Computed values

Si: the Si(001) surface with 2 Sn and 1 H added, structure 69e62f / PBEsol / E − E<sub>initial</sub>: -0.24 eV
HfO2: monoclinic HfO2 with 2 N and 1 O added, structure efdc2d / DFT-r2SCAN / E − E<sub>initial</sub>: -3.82 eV
SiC: 4H-SiC with 3 C removed, structure d814e1 / PBEsol / E − E<sub>initial</sub>: -0.48 eV
MoSe2: monolayer MoSe2 with 1 F, 2 Mo, 1 O and 2 H added, structure 510c4e / DFT-r2SCAN / E − E<sub>initial</sub>: -5.28 eV
SiO2: α-quartz with 3 C and 1 H added, and 3 Si removed, in charge state +1, structure f3069e / PBEsol / E − E<sub>initial</sub>: -0.21 eV
AlN: AlN with 1 C, 1 Sc and 3 H added, and 1 Al removed, structure 2a212d / PBEsol / E − E<sub>initial</sub>: -0.53 eV
In2O3: In2O3 with 2 Sn added and 3 In removed, in charge state −1, structure 5093fa / DFT-r2SCAN / E − E<sub>initial</sub>: -0.42 eV
configuration 430015 of the (+1 N, +1 Ti, +1 H, −1 Zr) defect with charge −2 in m-ZrO<sub>2</sub> / PBEsol / E − E<sub>initial</sub>: -2.19 eV
Al2O3: α-Al2O3 with 4 N added and 2 O removed, in charge state −2, structure 3777f7 / PBEsol / E − E<sub>initial</sub>: -0.23 eV
CdTe: CdTe with 2 Cl added and 3 Te removed, in charge state +2, structure fac72c / DFT-r2SCAN / E − E<sub>initial</sub>: -0.31 eV
MoS2: monolayer MoS2 with 1 Cl, 1 N and 1 H added, and 1 S removed, structure f4a218 / PBEsol / E − E<sub>initial</sub>: -5.43 eV
GaN: the GaN(10−10) surface with 1 Ga and 4 H added, structure 77c06a / PBEsol / E − E<sub>initial</sub>: -0.91 eV